Simulation summary

When InSbSe (space group P3m1) is calculated with the study of doping limits (r2SCAN+rVV10, against HSE06's band edges), the p-type doping limit above the valence-band top is -0.80 eV.
When GaGeSe (space group R-3m) is calculated with the study of doping limits (r2SCAN+rVV10, against HSE06's band edges), the p-type doping limit above the valence-band top is -0.79 eV and the n-type doping limit below the conduction-band bottom is -0.24 eV.
We ran the study of doping limits (r2SCAN, against HSE06's band edges) on NiSrO₂ (space group P2₁2₁2₁) and found that its p-type doping limit above the valence-band top is -0.56 eV and its n-type doping limit below the conduction-band bottom is 1.07 eV.
When WTaAgO₆ (space group R3) is calculated with the study of doping limits (r2SCAN, against HSE06's band edges), the p-type doping limit above the valence-band top is 1.61 eV.
When GaYCaSe₄ (space group Pnma) is calculated with the study of doping limits (r2SCAN+rVV10, against HSE06's band edges), the p-type doping limit above the valence-band top is 1.13 eV, the n-type doping limit below the conduction-band bottom is 0.66 eV and the lower doping limit is 0.66 eV.
When Tl2CaS4 (space group R-3m) is calculated with the study of doping limits (r2SCAN+rVV10, against HSE06's band edges), the p-type doping limit above the valence-band top is 1.16 eV.
We ran the study of doping limits (r2SCAN, against HSE06's band edges) on ZnMgSiO₄ (space group I2₁2₁2₁) and found that its p-type doping limit above the valence-band top is 1.13 eV and its n-type doping limit below the conduction-band bottom is 0.17 eV.
When actinium phosphide (space group Fm-3m) is calculated with the study of doping limits (r2SCAN, against HSE06's band edges), the p-type doping limit above the valence-band top is -0.19 eV and the n-type doping limit below the conduction-band bottom is -2.39 eV.
When LiMg6InS8 (space group Fm-3m) is calculated with the study of doping limits (r2SCAN, against HSE06's band edges), the p-type doping limit above the valence-band top is 1.07 eV, the n-type doping limit below the conduction-band bottom is 0.73 eV and the lower doping limit is 0.73 eV.
When Rb2CuTaTe4 (space group Fddd) is calculated with the study of doping limits (r2SCAN+rVV10, against HSE06's band edges), the p-type doping limit above the valence-band top is -0.57 eV, the n-type doping limit below the conduction-band bottom is 0.14 eV and the lower doping limit is -0.57 eV.
We ran the study of doping limits (r2SCAN, against HSE06's band edges) on SnMg₃Li₂P₄ (space group I-42m) and found that its p-type doping limit above the valence-band top is 0.97 eV, its n-type doping limit below the conduction-band bottom is 0.80 eV and its lower doping limit is 0.80 eV.
When Ga₂Hg₆Se₉ (space group P-4n2) is calculated with the study of doping limits (r2SCAN, against HSE06's band edges), the p-type doping limit above the valence-band top is 0.60 eV and the n-type doping limit below the conduction-band bottom is -0.47 eV.
When TlNa₇Cl₈ (space group P4/mmm) is calculated with the study of doping limits (r2SCAN+rVV10, against HSE06's band edges), the p-type doping limit above the valence-band top is -1.22 eV and the n-type doping limit below the conduction-band bottom is 2.66 eV.
When AgY₄Na₃Se₄S₄ (space group Cm) is calculated with the study of doping limits (r2SCAN, against HSE06's band edges), the p-type doping limit above the valence-band top is 0.78 eV, the n-type doping limit below the conduction-band bottom is 1.30 eV and the lower doping limit is 0.78 eV.
When ZnCuLiGeS₄ (space group I-4) is calculated with the study of doping limits (r2SCAN, against HSE06's band edges), the p-type doping limit above the valence-band top is 0.72 eV, the n-type doping limit below the conduction-band bottom is 0.92 eV and the lower doping limit is 0.72 eV.
We ran the study of doping limits (r2SCAN, against HSE06's band edges) on Pd₃Bi₂S₆ (space group P-3m1) and found that its p-type doping limit above the valence-band top is 0.59 eV and its n-type doping limit below the conduction-band bottom is -0.45 eV.
When half-Heusler IrNbGe is calculated with the study of doping limits (r2SCAN, against HSE06's band edges), the p-type doping limit above the valence-band top is -0.15 eV and the n-type doping limit below the conduction-band bottom is -0.61 eV.
When GaCsTeSe (space group C2/c) is calculated with the study of doping limits (r2SCAN, against HSE06's band edges), the p-type doping limit above the valence-band top is -0.03 eV, the n-type doping limit below the conduction-band bottom is 0.29 eV and the higher doping limit is 0.29 eV.
We ran the study of doping limits (r2SCAN+rVV10, against HSE06's band edges) on Al₃GaTe₄ (space group P3m1) and found that its p-type doping limit above the valence-band top is -0.40 eV.
When La3Cu3Sb4 (space group I-43d) is calculated with the study of doping limits (r2SCAN, against HSE06's band edges), the p-type doping limit above the valence-band top is -0.55 eV and the n-type doping limit below the conduction-band bottom is 0.06 eV.
When SnCaSe₂ (space group Imma) is calculated with the study of doping limits (r2SCAN+rVV10, against HSE06's band edges), the p-type doping limit above the valence-band top is -0.95 eV and the n-type doping limit below the conduction-band bottom is 0.56 eV.
When InHoBa₂Te₅ (space group Cmc2₁) is calculated with the study of doping limits (r2SCAN+rVV10, against HSE06's band edges), the p-type doping limit above the valence-band top is -0.22 eV and the n-type doping limit below the conduction-band bottom is -0.19 eV.
When AlLiSiC₂ (space group P2₁/c) is calculated with the study of doping limits (r2SCAN, against HSE06's band edges), the p-type doping limit above the valence-band top is 0.47 eV, the n-type doping limit below the conduction-band bottom is 1.13 eV and the lower doping limit is 0.47 eV.
We ran the study of doping limits (r2SCAN+rVV10, against HSE06's band edges) on Si₃SbAs₂ (space group C2/m) and found that its p-type doping limit above the valence-band top is 0.02 eV and its n-type doping limit below the conduction-band bottom is 0.07 eV.
We ran the study of doping limits (r2SCAN, against HSE06's band edges) on NaCu3Sn2O6 (space group C2/m) and found that its p-type doping limit above the valence-band top is -0.31 eV and its n-type doping limit below the conduction-band bottom is -0.16 eV.
We ran the study of doping limits (r2SCAN, against HSE06's band edges) on Sn2GeO6 (space group Pbcn) and found that its p-type doping limit above the valence-band top is 1.24 eV and its n-type doping limit below the conduction-band bottom is -1.98 eV.
When Al₂Si₆C₇O (space group Pmc2₁) is calculated with the study of doping limits (r2SCAN, against HSE06's band edges), the p-type doping limit above the valence-band top is 0.17 eV, the n-type doping limit below the conduction-band bottom is 1.40 eV and the lower doping limit is 0.17 eV.
When MgCsP (space group P4/nmm) is calculated with the study of doping limits (r2SCAN+rVV10, against HSE06's band edges), the p-type doping limit above the valence-band top is -0.22 eV, the n-type doping limit below the conduction-band bottom is -0.52 eV and the higher doping limit is -0.22 eV.
When AlIn₃O₆ (space group Ia-3) is calculated with the study of doping limits (r2SCAN, against HSE06's band edges), the p-type doping limit above the valence-band top is 0.85 eV.
When Ba3Lu2O6 (space group I4/mmm) is calculated with the study of doping limits (r2SCAN, against HSE06's band edges), the p-type doping limit above the valence-band top is 0.41 eV and the n-type doping limit below the conduction-band bottom is 0.18 eV.
We ran the study of doping limits (r2SCAN, against HSE06's band edges) on Mg2PdO4 (space group Cm) and found that its p-type doping limit above the valence-band top is 0.75 eV, its n-type doping limit below the conduction-band bottom is 0.53 eV and its lower doping limit is 0.53 eV.
When CsCl-type barium sulphide is calculated with the study of doping limits (r2SCAN, against HSE06's band edges), the p-type doping limit above the valence-band top is 0.47 eV, the n-type doping limit below the conduction-band bottom is 0.26 eV and the higher doping limit is 0.47 eV.